| compound | symmetry | system | functional | remark | result |
|---|---|---|---|---|---|
| cubic Cu₃VS₄(110)/hexagonal WS₂(0001) interface | - | - | r2SCAN+rVV10 | - | work per unit area to separate the interface into two free surfaces 0.33 J m-2 |
| La(111)/Ga₂O₃(100) (β-gallia structure) interface | - | - | r2SCAN+rVV10 | this method failed its lab check | equilibrium wetting angle θeq 46 ° |
| RbCoRhSe3 | P21/m | - | r²SCAN | With all its spins parallel, the crystal lies 71 meV per spin above this order in r2SCAN, which is far more than in the model. So its spins don't follow the model, and none of these values can be relied on | Weiss temperature 5.6 K |
| Gd contact to In₂AsP(001) | - | - | r2SCAN with HSE06 band edges | this method failed a lab check: a barrier's change between two contacts on one III–V crystal; this method failed a lab check: a barrier's change between two nitrides or other such compounds on Si or Ge; 4f levels left out | n-SBH -0.18 eV; p-SBH 0.93 eV |
| ScCoGe2 | Pbam | - | r²SCAN | - | Weiss temperature 40 K |
| zircon-type ZrSiO₄(110)/SiO₂(101) (I4̄2d) interface | - | - | r2SCAN+rVV10 | - | shortest interfacial contact distance 1.65 Å |
| Bi2B8O15 | P-1 | electrons | HSE06 + spin-orbit coupling | The electrons are so heavy that they may hop rather than move in bands, which the calculation assumes | thermopower at 600 K for a doping level of 1e+18 cm⁻³ -743 μV/K; thermopower at 600 K for a doping level of 1e+19 cm⁻³ -544 μV/K; thermopower at 600 K for a doping level of 1e+20 cm⁻³ -346 μV/K; thermopower at 600 K for a doping level of 1e+21 cm⁻³ -149 μV/K |
| OsDyB₂ | Pnma, no. 62 | - | r²SCAN | - | main component Vzz of the EFG tensor at Os 16.5 ×10²¹ V/m²; η of the EFG at Os 0.74; magnitude of e²qQ/h at the Os site 343 MHz; frequency of the uppermost Os NQR line 186 MHz; main component Vzz of the EFG tensor at B 0.33 ×10²¹ V/m² |
| AuK₅P₂ | P6₃/mmc, no. 194 | - | HSE06 + spin-orbit coupling | - | undoped c-axis Seebeck coefficient at 900 K -671 μV/K |
| AlCeH₆ | R3̄, no. 148 | - | r²SCAN | - | theoretical energy band gap 0.81 eV |
| Sc2Mg3Ag2Au | P-4m2 | - | r²SCAN | - | main component Vzz of the EFG tensor at Au 3.06 ×10²¹ V/m²; η of the EFG at Au 0.00 |
| Sr₃BO₃As | P6₃/mmc, no. 194 | electrons | HSE06 + spin-orbit coupling | - | max. power factor/τ (T = 300 K) 8.1 ×10¹⁰ W/(m K² s); max. power factor/τ (T = 600 K) 24 ×10¹⁰ W/(m K² s); max. power factor/τ (T = 900 K) 38 ×10¹⁰ W/(m K² s) |
| Al₄IrRh₃ | Pmmm, no. 47 | 193Ir Mössbauer spectrum | r²SCAN | - | nuclear quadrupole splitting of Ir 0.50 mm/s; main component Vzz of the EFG tensor at Ir 3.14 ×10²¹ V/m²; η of the EFG at Ir 0.47 |
| La₂N | R3̄m, no. 166 | - | r2SCAN+rVV10 | - | average QTAIM atomic volume of La 31.4 Å^3; average QTAIM atomic volume of N 15.4 Å^3 |
| Sc3AuGa2 | P4/mmm | 197Au Mössbauer spectrum | r²SCAN | - | nuclear quadrupole splitting of Au -0.12 mm/s; main component Vzz of the EFG tensor at Au -1.14 ×10²¹ V/m²; η of the EFG at Au 0.00 |
| monoclinic AlNbO4 | C2/m | W on Nb's site | r2SCAN with HSE06 band edges | - | (+1/0) donor level above the valence band 3.55 eV; (+1/0) donor level below the conduction band 1.12 eV |